Calculated properties

We ran r2SCAN+D3(BJ) on a sheet of W2SeTe3 in Pm (1 layer) and found that its cleaving energy is 0.39 J/m^2.

We ran GAM on YZr2Ga9 in P4/mmm (remark: doubtful) and found that its mean density of states in a window of roughly ±0.4 eV centred on EF is 0.392 states/eV per atom.

When Y₆S₃Te₂Se₄ in P1, #1 is calculated with HSE06+D3(BJ), the computed band gap Eg is 2.50 eV.

We ran PBEsol on a neutral selenium-site vacancy (VSe) (site 2 of 3) in Pb₇Se₆Te in R3̄m, #166 (supercell size: 42 atoms, reference: pure elements) and found that its ΔEf is 2.20 eV.

Measurements on SnS2 (P-3m1) find a bulk modulus of 27.9 GPa. When tin sulfide (SnS₂) in Fd3̄m, #227 is calculated with r2SCAN, the compression modulus is 45 GPa.

We ran PET-OMAD-S (machine-learned potential) on SrZn3 in Pmmn and found that its modulus of rigidity (Hill average) is 23.86 GPa, its Hill Young's modulus EH is 59.58 GPa, its Poisson's ratio (Hill) is 0.248, its polycrystalline longitudinal sound velocity is 3.599 km s⁻¹, its speed of sound (shear waves, polycrystal) is 2.083 km s⁻¹ and its θD from the mean sound velocity is 247.8 K.

We ran HSEsol on titanium replacing niobium (TiNb) in intermetallic HfTaNb in P3m1, #156 (1 out of 9) and found that its mean density of states in a window of roughly ±0.4 eV centred on EF is 0.915 states/eV per atom.

When iron replacing nickel (FeNi) in intermetallic HfCoNiIn in F4̄3m, #216 (1 out of 8) is calculated with PBEsol, the substitution energy E_sub is 0.43 eV.

When NbW3SSe7 in Pm is calculated with rev-vdW-DF2, the mean density of states in a window of roughly ±0.4 eV centred on EF is 0.346 states/eV per atom.

When the (010) facet of intermetallic Ta₂W₄Mo in Cm, #8 (thickness t = 4.5 Å) is calculated with r2SCAN, the WF is 4.60 eV.

We ran r2SCAN+D3(BJ) on the (100) facet of Ca₂MgAsSb in Cmc2₁, #36 (thickness t = 8.8 Å) and found that its computed Eg (direct) is 1.046 eV.

We ran HISS on a thin film exposing the (100) face of intermetallic Co₃PtPd₂ (slab thickness of about 11 Å, indexed in the ordered cell, Pd atoms nearest the surface replaced with Ir) and found that its WF is 4.87 eV.